We ran r²SCAN+rVV10 on a MgLi2SiTe4(121) slab in I-4, no. 82 and found that its surface energy σ is 0.5 J/m^2.
When a Vac_C^{0} center in Zr21Lu6C26 in Fm-3m, no. 225 is calculated with r2SCAN, the energy to create a vacancy of the most electronegative constituent is 0.63 eV and the total magnetic moment difference (cell with one vacancy minus perfect cell) is 0.06 μ_B.
When Al2AgF7 in Imma, no. 74 is calculated with r2SCAN, the volume is 12 Å³/atom.
When AgK12Rb12O6Cl11 in C2, no. 5 is calculated with r²SCAN+rVV10, the crystal density is 2.71 g/cm^3, the energy above the lowest-energy combination of other phases is 33 meV atom⁻¹ and the cohesive energy per atom is 3.01 eV/atom.